First-principles data

## Au5 La4 Rh2 (P2/m)
r2SCAN results
average interband contribution to Im(ε) in the 800–2500 nm range: 34

## Rh2 Si1 Ta1 (Cmcm)
r2SCAN results
average interband contribution to Im(ε) in the 800–2500 nm range: 25

## Cu2 Hf1 Si4 Ta1 (P4mm)
r2SCAN results
average interband contribution to Im(ε) in the 800–2500 nm range: 27

## ZrPt2Cu (P4/mmm)
r2SCAN results
average interband contribution to Im(ε) in the 800–2500 nm range: 11

## Au5 Li3 (Cmmm)
r2SCAN results
average interband contribution to Im(ε) in the 800–2500 nm range: 49

## Ir2 Mo4 Rh3 (C2/m)
r2SCAN results
average interband contribution to Im(ε) in the 800–2500 nm range: 79

## C2 Ge1 Sn1 V4 (P-6m2)
r2SCAN results
average interband contribution to Im(ε) in the 800–2500 nm range: 41

## ε′-iron monohydride
r2SCAN results
average interband contribution to Im(ε) in the 800–2500 nm range: 24

## Mg1 Sc2 Y1 Zn4 (R-3m)
r2SCAN results
average interband contribution to Im(ε) in the 800–2500 nm range: 28

## Ca1 La2 N1 Si1 (P4/mmm)
r2SCAN results
average interband contribution to Im(ε) in the 800–2500 nm range: 9.4

## Cu2PdSnSe4 (I-42m)
r2SCAN results
average interband contribution to Im(ε) in the 800–2500 nm range: 15

## Cu1 Hf4 Ir1 (Cmmm)
r2SCAN results
average interband contribution to Im(ε) in the 800–2500 nm range: 47

## Mg2Pb (Pnma)
r2SCAN results
average interband contribution to Im(ε) in the 800–2500 nm range: 19

## C2 Sn1 Ti4 (R-3m)
r2SCAN results
average interband contribution to Im(ε) in the 800–2500 nm range: 36

## Rh1 Sb2 Sr2 (C2/m)
r²SCAN+rVV10 results
average interband contribution to Im(ε) in the 800–2500 nm range: 18

## Ca3Si4 (Immm)
r2SCAN results
average interband contribution to Im(ε) in the 800–2500 nm range: 17

## Au1 Cu1 La2 Rh1 (P2<sub>1</sub>/m)
r2SCAN results
average interband contribution to Im(ε) in the 800–2500 nm range: 38

## N1 O2 Zr6 (Pnnm)
r2SCAN results
average interband contribution to Im(ε) in the 800–2500 nm range: 24

## Rh2 Ru1 Ti1 (P4/mmm)
r2SCAN results
average interband contribution to Im(ε) in the 800–2500 nm range: 47

## YIrB4 (I4/mmm)
r2SCAN results
average interband contribution to Im(ε) in the 800–2500 nm range: 16

## Ge10 Li8 Sm7 (Cmmm)
r2SCAN results
average interband contribution to Im(ε) in the 800–2500 nm range: 20

## Hf1 Ni1 Te2 (Cmce)
r²SCAN+rVV10 results
average interband contribution to Im(ε) in the 800–2500 nm range: 13

## Ga8 La3 Pd3 (Immm)
r2SCAN results
average interband contribution to Im(ε) in the 800–2500 nm range: 31

## Ga1 Ni1 Y1 (P-62m)
r2SCAN results
average interband contribution to Im(ε) in the 800–2500 nm range: 29

## As1 B1 Mg2 Pd6 (P-1)
r2SCAN results
average interband contribution to Im(ε) in the 800–2500 nm range: 33

## Ag3 Al5 Sr2 (Ibam)
r2SCAN results
average interband contribution to Im(ε) in the 800–2500 nm range: 34

## ScAgAl2 (P4/mmm)
r2SCAN results
average interband contribution to Im(ε) in the 800–2500 nm range: 29

## Al3 Ca3 P1 (P2<sub>1</sub>/m)
r2SCAN results
average interband contribution to Im(ε) in the 800–2500 nm range: 13

## Nb1 Ru2 Ta3 (Cmmm)
r2SCAN results
average interband contribution to Im(ε) in the 800–2500 nm range: 46

## Mg1 Pt2 Si2 Zn3 (P3m1)
r2SCAN results
average interband contribution to Im(ε) in the 800–2500 nm range: 17

## C1 Sb2 Sc4 (I4/mmm)
r2SCAN results
average interband contribution to Im(ε) in the 800–2500 nm range: 21

## Cu2 Ru1 Sc3 (Cmmm)
r2SCAN results
average interband contribution to Im(ε) in the 800–2500 nm range: 29